Compound  System  Theory  Remark  Result
amorphous In-Ga oxide (In:Ga = 3:1)  O atom (bonded to 2 In and 2 Ga at 1.85 to 2.38 Å), defect-free, quenched sample 4  LAK on r²SCAN geometries  such values missed their lab check; a learned potential made the glass  ¹⁷O NMR quadrupolar coupling parameter C_Q 2.91 MHz
amorphous 1:3:2 indium-gallium-zinc oxide  O atom (bonded to 2 Ga and 2 Zn; 2.79 Å from the defect) at an O vacancy holding two H (charge +2; as one H on metal and a hydroxyl; the missing O was bonded to 1 Ga and 3 Zn; nearest metals Ga at 1.7 Å, Zn at 2.1 Å, Zn at 2.2 Å, Zn at 2.7 Å and Ga at 3.0 Å)  LAK on r²SCAN geometries  such values missed their lab check; a learned potential made the glass; includes a lasting rearrangement of the glass  ¹⁷O NMR quadrupolar coupling parameter C_Q 2.15 MHz
amorphous In-Zn oxide (In:Zn = 1:3)  O atom (bonded to 3 Zn; to 5 Zn without the defect; 2.96 Å from the defect) at interstitial H (charge +1; as a hydroxyl; nearest metals Zn at 2.4 Å, Zn at 2.5 Å, Zn at 2.6 Å, In at 2.7 Å and Zn at 2.8 Å)  LAK on r²SCAN geometries  such values missed their lab check; a learned potential made the glass; includes a lasting rearrangement of the glass  ¹⁷O NMR quadrupolar coupling parameter C_Q -4.38 MHz
glassy InGaZnO4  O atom (bonded to 2 In, 1 Ga and 1 Zn; 3.12 Å from the defect) at interstitial H (charge -1; as H on metal; nearest metals In at 1.7 Å, Ga at 2.4 Å, In at 2.6 Å, In at 3.1 Å and In at 3.2 Å)  HSE06 on r²SCAN geometries  such values missed their lab check; a learned potential made the glass; usually not the lowest form at this charge; the sign means little, as η is near 1  ¹⁷O NMR quadrupolar coupling parameter C_Q 2.75 MHz
amorphous 1:1:2 indium-gallium-zinc oxide  O atom (bonded to 2 In, 1 Ga and 1 Zn; 3.38 Å from the defect) at an O vacancy holding two H (charge 0; as two H on metals; the missing O was bonded to 2 In and 2 Zn; nearest metals Zn at 1.8 Å, In at 2.2 Å, In at 2.4 Å, Zn at 3.0 Å and Ga at 3.4 Å)  HSE06 on r²SCAN geometries  such values missed their lab check; a learned potential made the glass; the sign means little, as η is near 1  ¹⁷O NMR quadrupolar coupling parameter C_Q -2.29 MHz
amorphous In-Ga-Zn oxide (In:Ga:Zn = 1:3:6)  O atom (bonded to 1 Ga and 2 Zn; 3.46 Å from the defect) at an O vacancy (charge 0; the missing O was bonded to 2 Ga and 1 Zn; nearest metals Ga at 1.3 Å, Ga at 1.7 Å, Zn at 2.3 Å, Ga at 3.1 Å and Zn at 3.1 Å)  HSE06 on r²SCAN geometries  such values missed their lab check; a learned potential made the glass  ¹⁷O NMR quadrupolar coupling parameter C_Q 5.11 MHz
amorphous 3:1:2 indium-gallium-zinc oxide  O atom (bonded to 3 In and 1 Zn at 1.96 to 2.47 Å), quenched, defect-free, sample ID 7  r²SCAN with semicore states  such values missed their lab check; a learned potential made the glass  ¹⁷O NMR quadrupolar coupling parameter C_Q 3.42 MHz
amorphous In-Ga-Zn oxide (In:Ga:Zn = 1:2:1)  O atom (bonded to 2 In and 1 Zn; 2.87 Å from the defect) at interstitial H (charge -1; as H on metal; nearest metals Zn at 1.7 Å, Ga at 1.9 Å, Zn at 2.6 Å, Ga at 2.9 Å and In at 3.0 Å)  HSE06 on r²SCAN geometries  such values missed their lab check; a learned potential made the glass; usually not the lowest form at this charge; includes a lasting rearrangement of the glass  ¹⁷O NMR quadrupolar coupling parameter C_Q 5.78 MHz
amorphous In-Ga-Zn oxide (In:Ga:Zn = 2:2:1)  O atom (bonded to 2 Ga and 1 Zn at 1.86 to 1.99 Å), defect-free, quenched sample 4  DFT-r2SCAN  such values missed their lab check; a learned potential made the glass  ¹⁷O NMR quadrupolar coupling parameter C_Q 5.51 MHz; electric-field-gradient (EFG) asymmetry η 0.55
glassy Ga2O3  O atom (bonded to 3 Ga; 2.24 Å from the defect) at an O vacancy holding one H (charge +1; as H on metal; the missing O was bonded to 4 Ga; nearest metals Ga at 1.8 Å, Ga at 2.1 Å, Ga at 2.2 Å, Ga at 2.3 Å and Ga at 3.4 Å)  LAK on r²SCAN geometries  such values missed their lab check; a learned potential made the glass  ¹⁷O NMR quadrupolar coupling parameter C_Q 5.30 MHz
amorphous 1:4:1 indium-gallium-zinc oxide  O atom (bonded to 3 Ga; 3.97 Å from the defect) at interstitial H (charge +1; as a hydroxyl; nearest metals Ga at 2.3 Å, Zn at 2.5 Å, Ga at 2.5 Å, Ga at 2.5 Å and Zn at 2.8 Å)  HSE06 on r²SCAN geometries  such values missed their lab check; a learned potential made the glass  ¹⁷O NMR quadrupolar coupling parameter C_Q -4.12 MHz
amorphous 2:1:3 indium-gallium-zinc oxide  O atom (bonded to 2 In and 2 Zn; 3.24 Å from the defect) at an O vacancy holding one H (charge +1; as H on metal; the missing O was bonded to 1 In, 2 Ga and 1 Zn; nearest metals Ga at 1.8 Å, Zn at 2.0 Å, Ga at 2.3 Å, In at 2.6 Å and In at 3.3 Å)  LAK on r²SCAN geometries  such values missed their lab check; a learned potential made the glass  ¹⁷O NMR quadrupolar coupling parameter C_Q -1.81 MHz
amorphous In-Zn mixed oxide with a molar In-to-Zn ratio of 1:5  O atom (bonded to 4 Zn; 3.58 Å from the defect) at an O vacancy (charge 0; the missing O was bonded to 1 In and 3 Zn; nearest metals Zn at 1.6 Å, Zn at 1.7 Å, In at 2.2 Å, Zn at 2.6 Å and Zn at 3.1 Å)  DFT-r2SCAN  such values missed their lab check; a learned potential made the glass  ¹⁷O NMR quadrupolar coupling parameter C_Q 2.67 MHz; electric-field-gradient (EFG) asymmetry η 0.71
amorphous 2:1:2 indium-gallium-zinc oxide  O atom (bonded to 2 In and 2 Zn at 1.98 to 2.12 Å), quenched, defect-free, sample ID 2  LAK on r²SCAN geometries  such values missed their lab check; a learned potential made the glass  ¹⁷O NMR quadrupolar coupling parameter C_Q 3.04 MHz
amorphous In-Ga mixed oxide with a molar In-to-Ga ratio of 1:1  O atom (bonded to 2 In and 2 Ga; 3.60 Å from the defect) at an O vacancy (charge +2; the missing O was bonded to 1 In and 2 Ga; nearest metals Ga at 1.8 Å, In at 2.3 Å, Ga at 2.7 Å, Ga at 2.8 Å and In at 3.2 Å)  HSE06 on r²SCAN geometries  such values missed their lab check; a learned potential made the glass; includes a lasting rearrangement of the glass  ¹⁷O NMR quadrupolar coupling parameter C_Q 2.67 MHz
amorphous 10:1:1 indium-gallium-zinc oxide  O atom (bonded to 4 In; 3.93 Å from the defect) at an O vacancy (charge 0; the missing O was bonded to 4 In; nearest metals In at 2.0 Å, In at 2.0 Å, In at 2.5 Å, In at 3.0 Å and Zn at 3.4 Å)  LAK on r²SCAN geometries  such values missed their lab check; a learned potential made the glass; it may ionize in a larger cell  ¹⁷O NMR quadrupolar coupling parameter C_Q -1.95 MHz